GAM gives the (11-20) surface plane of Ba-Zn-Sn compound BaZnSn in P6₃/mmc (4.6-Å-thick slab) (remark: doubtful: it includes the strain energy of another functional's geometry) a surface energy of 0.47 J/m². HSE predicts that Br_{Se} in a sheet of PtTa₂S₄Se₂ (1 of 10 replaced) (remark: doubtful) has a work function of 5.25 eV. GGA-PBEsol predicts that the (100) Cd₄ZnSeTe₄ surface in I-4m2 (6.7-Å-thick slab) has an electron affinity of 3.94 eV. HSE gives Ni_{Zn} in Hf-Zn-Ga compound HfZn₃Ga₃ in R-3m (dopant: Ni, 16.7%) a density of states within about 0.4 eV of the Fermi level of 0.362 states/eV per atom. HSE gives the (110) surface plane of Mg-Y-Pd-Au compound MgYPdAu in F-43m (7.2-Å-thick slab) a density of states within about 0.2 eV of the Fermi level of 0.510 states/eV per atom. HSE predicts that Mg₃Zn₅O₈ (magnesium zinc oxide) in R3m has a computed widest gap near the Fermi level of 2.842 eV and a computed gap between filled and empty levels of 2.842 eV. r²SCAN predicts that Pb_{Ru} (site 1 of 2) in Ru₂Si (ruthenium silicide) in Pnma (dopant: Pb, 12.5%) has a density of states within about 0.4 eV of the Fermi level of 0.608 states/eV per atom. BLYP gives Sr substituting for K (6-fold site) in K3ReH6 in Fm-3m (1 in 12) a computed widest gap near the Fermi level of 1.278 eV and a computed gap between filled and empty levels of 0.000 eV. GGA-PBEsol gives the (110) surface plane of Y-Sc-Al compound Y₃ScAl₄ in P4/mmm (7.4-Å-thick slab) a work function of 3.74 eV. HISS predicts that BaI₄ (barium iodide) in P-1 has a computed band gap of 2.55 eV. HSE gives Sn2WMoS8 in P-6m2 a computed widest gap near the Fermi level of 0.373 eV and a computed gap between filled and empty levels of 0.373 eV. GGA-PBEsol gives the (11-20) surface plane of Tl₂MnSnCl₆ (thallium manganese tin chloride) in R-3 (14.8-Å-thick slab) (remark: not the ground state) a net moment of 0.50 μB per atom. r²SCAN predicts that neutral Ga_{Cu} in Ir-Cu-Ga compound Ir₄CuGa₃ in I4/mmm (32 atoms per supercell) has a density of states within about 0.4 eV of the Fermi level of 0.251 states/eV per atom. HSE predicts that Pd_{Pt} in Y-Pt-Cu-Ga compound YPtCuGa₂ in P4/nmm (1 of 6 replaced) has a density of states within about 0.4 eV of the Fermi level of 0.401 states/eV per atom. r2SCAN+rVV10 predicts that Cl_{O} in anti-ThCr2Si2-type La₂BiO₂ (1 of 10 replaced) (remark: doubtful: the average over energy may be far from the value at the Fermi level itself, and can even change the other way) has a density of states within about 0.4 eV of the Fermi level of 0.141 states/eV per atom. r²SCAN predicts that the (001) surface plane of TiNb₂Ge₆ (titanium niobium germanide) in C222 (13.5-Å-thick slab) has a computed band gap of 0.00 eV.